An In atom (with a share of the trapped electrons; neighbours O at 2.15, 2.22, 2.23 and 2.23 Å; nearest metal Ga at 2.71 Å; 5.23 Å from the defect) at an O vacancy holding one H (charge -1; as H on metal; the missing O was bonded to 2 Ga and 1 Zn; nearest metals Zn at 1.7 Å, Ga at 1.7 Å, Ga at 2.9 Å, Ga at 3.5 Å and In at 3.8 Å) in InGaZnO4 in a low-density amorphous state at 4.75 g/cm³ was studied in r2SCAN (remark: a learned potential made the glass; metals trap two of the electrons, and in HSE06 such forms are almost never as stable as charge +1), where its increase in s-electron count within the atomic sphere relative to the same atom without the defect equals 0.07.
A surface Si atom (bonded to 2 Si, and to 2 O of the adsorbate; 0.7 Å above the adsorbate-free surface's top heavy atom) beside reacted H2O2 (split into 2 × OH (on Si)) on H-terminated Si(111) (one H per top-layer Si atom) (adsorption density 0.87 nm⁻²) was studied in HSE06 ΔSCF on r2SCAN+rVV10 geometries (remark: other products may be lower), where its binding energy Eb of the silicon 2p3/2 level with respect to the vacuum level of the surface without adsorbates (calibrated to one measured line) equals 105.59 eV and its ΔBE(Si 2p3/2) vs. the substrate peak equals 1.53 eV.
the gas-phase reaction Hf(N(CH3)2)3Cp + C6H5OH → Hf(OC6H5)(N(CH3)2)3 + CpH (second reactant: a molecular model of a phenolic hydroxyl; surface modeled: an oxidised carbon mask, or a resist) was studied in transition-state theory with Eckart tunneling on PW6B95-D3(BJ)//ωB97X-D3(BJ) (remark: not checked against measurements), where its log10 k at 100 °C (high-pressure limit, k in cm³ molecule⁻¹ s⁻¹) equals -23.7, its log10 k at 200 °C (high-pressure limit, k in cm³ molecule⁻¹ s⁻¹) equals -22.3, its log10 k at 300 °C (high-pressure limit, k in cm³ molecule⁻¹ s⁻¹) equals -21.3 and its log10 k at 400 °C (high-pressure limit, k in cm³ molecule⁻¹ s⁻¹) equals -20.5.
Within scalar-relativistic r2SCAN, an isolated pair of neutral Na and Ca atoms (lowest electronic state found, relative to the separate atoms) (remark: not checked against measurements) is found to have a pair potential V(r) at r = 2.6 Å of 0.608 eV, a pair potential V(r) at r = 2.8 Å of 0.184 eV, a pair potential V(r) at r = 3 Å of -0.092 eV and a pair potential V(r) at r = 3.25 Å of -0.283 eV.